Calculated properties

Compound; Space group; Method; Magnetic moment [μB per atom]
NiZn4; I4/m; DFT-r2SCAN; 0.0
Al3V2; P4/m; DFT-r2SCAN; 0.0
ScInN2; Pna21; DFT-HSE06; 0.0
chalcopyrite AlCuS2; -; DFT (LDA); 0.0